DFT results

amorphous HfO2 with 6.7 F per nm², reaction MoO2Cl2 → MoO2Cl* + Cl* at a full inhibitor layer of (dimethylamino)trimethylsilane (bound by SiMe3(NMe2) + F* → C2H6N* + SiC3H9F; 2.5 per nm²), less one molecule per cell,, 1.19 nm² cell, gas at 10 Pa | transition-state theory on rev-vdW-DF2//r²SCAN+rVV10 (remark: not checked against measurements; one patch of a glass that a learned potential made; the slab has a lower form; with estimated vibrations) | base-10 logarithm of the unimolecular rate constant from the adsorbed state in s⁻¹ at 400 °C: 6.4
bare Ru(0001), TiI4 adsorbed on a full inhibitor layer of butanethiol (bound by BuSH → C4H9S* + ½ H2; 5.7 per nm²), 1.57 nm² cell, gas at 10 Pa | transition-state theory on rev-vdW-DF2//r²SCAN+rVV10 (remark: not checked against measurements; with estimated vibrations) | common logarithm of the fraction of sites occupied by the intact molecule at equilibrium at 400 °C, disregarding reactions: -9.4
bare TiN(100), reaction [C4H9S]* + Mo(CO)6 → [C4H9S]Mo(CO)5* + CO at a full inhibitor layer of butanethiol (bound by BuSH → C4H9S* + ½ H2; 5.6 per nm²), less one molecule per cell,, 1.78 nm² cell | optB88-vdW//r²SCAN+rVV10 (remark: not checked against measurements; an unconfirmed saddle; the reference layer relaxed to a lower form) | transition-state energy relative to the separated reactants: 2.14 eV | E<sub>TS</sub> − E<sub>IS</sub>, with the adsorbed state as initial state (IS): 2.70 eV
a-SiO<sub>2</sub> slab with 4.1 surface OH per nm², reaction O-H* + Ru(EtCp)2 → O-Ru(EtCp)* + EtCpH (Ru(EtCp)2 = bis(ethylcyclopentadienyl)ruthenium) at a full inhibitor layer of benzoic acid (bound by PhCOOH + OH* → C7H5O2* + H2O; 3.4 per nm²), supercell area of 1.45 nm² | HSE06-D3(BJ)//r²SCAN+rVV10 (remark: not checked against measurements; from a constrained structure, not a true saddle; one patch of a glass that a learned potential made; the slab has a lower form) | transition-state energy relative to the separated reactants: 6.61 eV | E<sub>TS</sub> − E<sub>IS</sub>, with the adsorbed state as initial state (IS): 7.45 eV
bare W(110), reaction AlMe3 → AlMe2* + Me* (AlMe3 = trimethylaluminium) at a full inhibitor layer of butanethiol (bound by BuSH → C4H9S* + ½ H2; 6.1 per nm²), 1.48 nm² cell | rev-vdW-DF2//r²SCAN+rVV10 (remark: not checked against measurements; the inhibitors move aside, over an unknown barrier) | energy change of reaction from isolated reactants to adsorbed products: 2.09 eV